Simulation summary

amorphous InGaZnO4 (cooled at 270 K/ps), O atom (bonded to 1 Ga and 3 Zn at 1.83 to 2.08 Å), defect-free, quenched sample 3; LAK on r2SCAN geometries (remark: such values missed their lab check; a learned potential made the glass); quadrupole coupling C_Q of ¹⁷O -1.57 MHz